First-principles data

F-covered monoclinic HfO2(-111), 18.3 F atoms/nm², reaction Hf(CF3COO)3* + F* + CF3COOH(g) → Hf(CF3COO)4* + HF(g) at a top Hf atom (originally bonded to 6 F; already out on the surface, 6.3 Å from its lattice site), reconstructed surface, 1.31 nm² cell by rev-vdW-DF2//r2SCAN+rVV10 (remark: not checked against measurements; crowded by its periodic images; includes a rearrangement of the surface; the surface has many rebuilt forms, and lower ones may exist; the surface is metastable, as it has a lower form) => energy of reaction for ligand uptake -0.29 eV
hafnon (hafnium silicate), Y-H pair (Y_Hf–H_i), charge +1, spin 1/2, about C1 symmetry, nucleus: O with 1 Si at 1.66 Å and 2 Hf at 2.20 to 2.26 Å, 2.43 Å from the atom with the most spin by r2SCAN on HSE06 geometries (remark: in a test radical the isotropic part was over 25% off the all-electron value) => ¹⁷O isotropic hyperfine coupling constant -44.7 MHz, ¹⁷O dipolar hyperfine coupling T (A∥ = a_iso + 2T) -42.6 MHz
WSi2 in I4/mmm, He migration by the interstitial mechanism by PBEsol on rescaled r2SCAN geometries (remark: not checked against measurements) => activation energy for migration in the (001) plane neglecting zero-point energy 0.69 eV, E_m in the (001) plane (incl. r2SCAN ZPE) 0.63 eV
1L InS (GaSe type) on polar 1L In2S3 (α-In2Se3 type), InS in the GaSe structure on the sixfold side of the polar layer, whose dipole points away from it, 1×1 on 1×1 cells, polar layer strained to fit by rev-vdW-DF2 with spin-orbit coupling (remark: not checked against measurements) => valence band offset (GaSe-type InS's edge minus the polar layer's) 0.647 eV, valence band edge of GaSe-type InS relative to the vacuum below the polar layer -5.116 eV, conduction band offset (GaSe-type InS's edge minus the polar layer's) 1.002 eV, conduction band edge of GaSe-type InS relative to the vacuum below the polar layer -3.555 eV
gallium phosphide in F-43m, P PKA, struck atom bonded to 4 Ga, 144 atoms per cell, 0 K, momentum transfer along [-0.2 -1 -0.57], 29° off the direction to a bonded atom, Ga lying 2.1 Å downrange at a lateral offset of 1.1 Å by r2SCAN molecular dynamics => max. PKA displacement (E_PKA = 6.91 eV) 1.09 angstrom, max. PKA displacement (E_PKA = 9.95 eV) 1.69 angstrom, max. PKA displacement (E_PKA = 11.9 eV) 2.15 angstrom, max. PKA displacement (E_PKA = 14.3 eV) 2.54 angstrom, max. PKA displacement (E_PKA = 17.2 eV) 3.38 angstrom, max. PKA displacement (E_PKA = 24.8 eV) 4.05 angstrom
Al(C2H5)F2* → Al(C2H5)F* + F* on the Al-terminated D0₂₃ ZrAl3(110) surface by r2SCAN+rVV10//rev-vdW-DF2 (remark: this method puts whole depositions too far uphill) => reaction energy with each species adsorbed separately 0.29 eV
amorphous-phase In2O3, O atom (bonded to 4 In; 3.51 Å from the defect) at an O vacancy holding two H (charge +2; as one H on metal and a hydroxyl; the missing O was bonded to 4 In; nearest metals In at 2.0 Å, In at 2.3 Å, In at 2.4 Å, In at 2.9 Å and In at 4.0 Å) by r²SCAN (remark: not checked against measurements; a learned potential made the glass; without the cell's charged background, about 0.2 eV higher per unit of positive charge; with the core hole its sign may differ) => O 1s binding energy shift without final-state effects, relative to the O average in the defect-free film -0.07 eV, defect-induced initial-state shift in the O 1s binding energy of the same atom 0.08 eV
amorphous phase of In-Ga-Zn-O with 4:1:1 cation stoichiometry, O atom (bonded to 3 In and 1 Zn at 1.97 to 2.31 Å), pristine structure from quench run 5 by LAK on r2SCAN geometries (remark: such values missed their lab check; a learned potential made the glass) => ¹⁷O quadrupole coupling C_Q (eQV_zz/h) -0.87 MHz
clean Ta(110) single-crystal surface, ordered monolayer of the carboxylic acid C12H24O2 (R-COOH → RCOO* + ½ H2, R = undecyl) by optB88-vdW on rev-vdW-DF2 geometries (remark: not checked against measurements; a small difference, which magnifies errors; at one density or more, a carboxylate has bent over, and binds through its carbon too) => ΔE_rxn per additional molecule for a coverage change from 3.72 to 4.35 nm⁻² (exothermic if negative) -3.3 eV, ΔE_rxn per additional molecule for a coverage change from 4.35 to 5.21 nm⁻² (exothermic if negative) -3.7 eV
Mg3CdTe4 in P-43m, interstitial P (P_i), ordered alloy by r2SCAN+rVV10 with HSE06 band edges (remark: a lower state may be missing; the guest may have taken a host atom's site; spin-orbit coupling matters here, and is left out; a charge may not be stable; an unsure finite-size correction; the host's gap may be too narrow) => (3+/1+) thermodynamic transition level above the valence band edge 0.26 eV, (3+/1+) thermodynamic transition level below the conduction band edge 2.49 eV
WF6 on wurtzite ZnO(0001) fluorinated with 5.6 nm⁻² bridging F, coverage 0.92 per nm², reacted: split into WF5 (on O and Zn) and F (on Zn), 1 W-F bond opened by ωB97M-V//r2SCAN+rVV10 (remark: not checked against measurements; the slab has an unscreened polarization field; other products may be lower) => reactive adsorption energy from the gas (negative if exothermic) -2.05 eV
tantalum hemicarbide in P-3m1, B at a vacancy trap on the Ta sublattice, B adjacent to 1 C and 4 Ta, including the cost of creating the vacancy, B2H6 as B source with H2 as by-product, elemental reservoir for the removed Ta by r2SCAN+rVV10 on rescaled r2SCAN geometries (remark: not checked against measurements) => solution energy E_sol excluding zero-point energy 4.44 eV, E_sol incl. r2SCAN ZPE 4.08 eV
H at an interstitial site in amorphous In-Ti oxide (In:Ti = 5:1 at. ratio), mean value from 3 sites, O(hydroxyl) cation environment 2 × In + 1 × Ti by HSE06 (remark: a learned potential made the glass; not checked against measurements) => E_m,min for one proton hop to another O, q = +1 0.76 eV
gallium nitride, Li-S pair (Li_Ga–S_N), M_tot = 1 μ_B at q = 0, M_tot = 0 μ_B at q = -1 by HISS (remark: this method missed its lab check) => (0/1-) thermodynamic transition level above the valence band edge 1.22 eV, (0/1-) thermodynamic transition level below the conduction band edge 2.84 eV
the aqueous cleavage of the Si-H bond of Si(OSiH3)(SiH3)2-H (a cluster model of silicon's native oxide) by HF with H3O⁺, 3 further explicit waters, etchant at 1 mol/L, its parts already together, associative path by ωB97M-V/C-PCM//B3LYP-D4 (remark: this method missed its lab check) => maximum Gibbs energy rise from the reactants or any minimum to a later transition state at 25 °C 99.0 kJ/mol, decadic logarithm of the Eyring–Polanyi rate per bond in s⁻¹ at 25 °C with the pre-formed etchant complex at 1 mol dm⁻³ -4.6
Al-As bond breaking by acid hydrolysis (H3O⁺, aqueous) in the Al(OH)2(H2O)-AsH2 cluster model of AlAs, 3 more waters included explicitly, 1 mol dm⁻³ etchant, proceeds by hydrolysis by PBE0-D3(BJ)/SMD//B3LYP-D4 (remark: this method missed its lab check; the change with temperature is unreliable; the metal has fewer neighbors than in many solids, so may react far more easily than its film; the metal may hold too few waters; ωB97M-V's barriers on metals are below measured ones) => base-10 logarithm of the per-bond Eyring rate in s⁻¹ at 80 °C and an etchant concentration of 1 mol L⁻¹ 4.4, base-10 logarithm of the per-bond Eyring rate in s⁻¹ at 160 °C and an etchant concentration of 1 mol L⁻¹ 5.2
a-InGaZnO4 (low density, 5.53 g/cc), O atom (neighbours Ga at 1.86 Å (which has 4 O), Zn at 2.01 Å (3 O), Zn at 2.04 Å (4 O), In at 2.56 Å (6 O); 2.45 Å from the defect) at an O vacancy (charge +2; the missing O was bonded to 2 Ga and 2 Zn; nearest metals Zn at 2.1 Å, Ga at 2.3 Å, Ga at 2.4 Å, Zn at 2.4 Å and Ga at 2.9 Å) by LAK with a full core hole on r2SCAN geometries (remark: such values missed their lab check; a learned potential made the glass) => E_onset(with defect) − E_onset(without defect) for the same atom's O K-edge absorption -0.70 eV, O K-edge absorption centroid shift relative to the same atom without the defect -0.16 eV
Ru2Al3 in I4/mmm, Mg diffusing by the vacancy mechanism, substituting for Al, as a complex with a vacant Al site by RPBE on r2SCAN geometries (remark: the same calculation in r2SCAN missed its lab check; an upper bound) => Q at fixed vacancy concentration 0.86 eV
tetragonal hafnia, La replacing Hf (La_Hf), dopant-favourable growth limit, (Δμ_La, Δμ_Hf) = (-8.22, -9.07) eV with respect to the elements by r2SCAN with HSE06 band edges (remark: not checked against measurements) => formation energy at the VBM for charge state +1 1.19 eV
a-GaZnO (Ga:Zn = 1:2), O atom (bonded to 1 Ga and 2 Zn; to 1 Ga and 3 Zn without the defect; 2.17 Å from the defect) at an O vacancy (charge +2; the missing O was bonded to 1 Ga and 3 Zn; nearest metals Ga at 2.1 Å, Zn at 2.4 Å, Zn at 2.4 Å, Zn at 2.6 Å and Zn at 3.3 Å) by r²SCAN (remark: not checked against measurements; a learned potential made the glass; includes a lasting rearrangement of the glass; without the cell's charged background, about 0.2 eV higher per unit of positive charge; with the core hole its sign may differ) => O 1s binding energy shift without final-state effects, relative to the O average in the defect-free film 0.18 eV, defect-induced initial-state shift in the O 1s binding energy of the same atom 0.00 eV
ruthenium in P6_3/mmc, ordered substitutional alloy with Re occupying 1/16 of the Ru sites, neutral Ru15Re supercell, space group P-6m2, uniaxial tension along [0001], all other stress components relaxed by RPBE (remark: not checked against measurements; earlier instabilities weren't tested; the pure host has one before its peak) => ideal strength in tension (first peak of the true stress vs. strain curve) 39.8 GPa, engineering tensile strain at peak stress 11.1 %
hydroxylated β-Ga2O3(010), with 5.8 terminal OH and 5.8 bridging OH per nm², etch step *Ga + *OH + HI(g) → *Ga-I + H2O(g) (HI turning OH into H2O), 1.37 nm² cell by HSE06-D3(BJ)//r2SCAN+rVV10 (remark: not checked against measurements; a barrierless path may exist; a higher saddle may lie on the way; the saddle covers only a later part of the step) => activation barrier with respect to the path's initial configuration 0.26 eV, saddle-point energy relative to the separated-reactant asymptote -1.10 eV
a-InZnO (In:Zn = 2:1), O atom (bonded to 4 In; 3.27 Å from the defect) at an O vacancy with one H 3.3 Å away (charge -1; as H on metal; the missing O was bonded to 3 In and 1 Zn; the metals nearest to the vacant site are In at 1.8 Å, In at 1.9 Å, In at 2.0 Å, In at 3.4 Å and In at 3.5 Å) by r²SCAN (remark: such values missed their lab check; a learned potential made the glass; metals trap two of the electrons, and in HSE06 such forms are almost never as stable as charge +1) => ¹⁷O quadrupole coupling C_Q (eQV_zz/h) 3.10 MHz, quadrupolar asymmetry parameter η_Q 0.48
neutral In–As bond hydrolysis in In(OH)2(H2O)–AsH2 (InAs cluster model) in water, hydrolytic cleavage in neat water with 2 additional explicit waters by LC-ωPBE-D3(BJ)/SMD//B3LYP-D4 (remark: this method missed its lab check; the metal has fewer neighbors than in many solids, so may react far more easily than its film; the metal may hold too few waters; ωB97M-V's barriers on metals are below measured ones) => maximum Gibbs energy rise from the reactants or any minimum to a later transition state at 25 °C 88.0 kJ/mol, log10 of the per-bond transition state theory rate in s⁻¹ at 25 °C in pure H2O -2.6
Si(100)-(2×1), with one F on each dimer atom, C atom (bonded to 2 H, C and Al; one of 3 alike) of intact adsorbed AlEt3, coverage 0.85 per nm² by r2SCAN ΔSCF on r2SCAN+rVV10 geometries (remark: its lab check passed, but had no case like this; at best metastable, as a reacted form is lower) => C 1s binding energy (referenced to the vacuum level of the adsorbate-free surface, calibrated to one measured line) 288.27 eV
bare (110) surface of NiAl, ordered monolayer of the alkyne C8H6 (R-C≡CH → RCC* + ½ H2, R = phenyl), surface density 3.46 molecules per nm², 2 in each cell by optB88-vdW on rev-vdW-DF2 geometries (remark: not checked against measurements) => per-molecule reaction energy ΔE_r (from the uncoated surface and gaseous reactant, ΔE_r < 0 favorable) -1.47 eV
InAl3As4 in P-43m, Au replacing Al (Au_Al), ordered alloy, elemental reference states for all atomic chemical potentials by r2SCAN with HSE06 band edges (remark: not checked against measurements) => defect formation enthalpy with the Fermi energy at midgap 2.52 eV, preferred defect charge q with the electron chemical potential at mid-gap -1 e
loss of one H atom from adsorbed CHC(O)O to the Rh(100) surface, leaving CC(O)O* and H* by rev-vdW-DF2 (remark: this method missed its lab check) => activation energy (E_a) relative to the adsorbed reactant state 0.73 eV
Al(CH3CH(CH2)CH3)(hfac) adsorbed on Al/Cu-terminated θ-CuAl2(101), hfac: hexafluoroacetylacetonate by rev-vdW-DF2 (remark: this method missed its lab check) => energy of formation from Al(s), CH4(g), H2O(g), HF(g) and H2(g) 8.60 eV
gas-phase ligand exchange via proton transfer InCl3 + CH3C(O)OH → In(CH3C(O)O)Cl2 + HCl by PW6B95-D3(BJ)//ωB97X-D3(BJ) (remark: the same calculation in ωB97M-V missed its lab check on activation energies) => enthalpy of activation at 298 K (singlet pathway, from separated reactants) -5.3 kJ/mol
w-Al0.67Sc0.33N(0001) capacitor (Pt(111) electrodes, shorted, V = 0), 8 cation planes thick, ordered alloy with zigzag chains of the rarer cation, fcc Pt strained to fit the film, abrupt single-domain model, polarized from bottom to top, with one N vacancy in the layer of cation plane 2 from the bottom, one per 55 Å², neutral cell by PBEsol with a finer k-mesh on r2SCAN+rVV10 geometries (remark: not checked against measurements) => uncorrected E_vac relative to N2 at 0 K 3.23 eV
solid Cr(C9H10O)(CO)3 (C9H10O has SMILES CC1COc2ccccc21), molecular crystal, space group C2/c, 8 formula units per primitive cell by rev-vdW-DF2 (remark: this method missed its lab check on differences between like compounds; this functional's sublimation energies depend on the pseudopotentials) => vibrationless sublimation energy Δ_subE at 0 K 112.6 kJ/mol, ΔH_sub(298 K) estimated as ΔE_static − 2RT 107.6 kJ/mol, rigid-molecule static sublimation energy (in-crystal molecular geometry) 115.5 kJ/mol, energy change on relaxing an isolated molecule from its crystal geometry -2.9 kJ/mol